According to DFT-HSE06, a Pd interstitial defect in BN in F-43m (remark: a lower state may be missing; this method missed its lab check) has a max. stable charge state q of 3 e and a lowest stable charge state of -2 e. According to DFT-HSE06, Ti on Bi's site in BiSbTe3 in P2/m (an ordered alloy) (remark: a charge may not be stable; this method missed its lab check) has a max. stable charge state q of 1 e and a lowest stable charge state of -1 e. According to r2SCAN with HSE06 band edges, a P dopant on an In site in InAl3As4 in P-43m (ordered alloy) has a max. stable charge state q of 2 e and a lowest stable charge state of -1 e. According to DFT-HSE06, a F dopant on an As site in Al4Sb3As in P-43m (ordered alloy) has a max. stable charge state q of 2 e.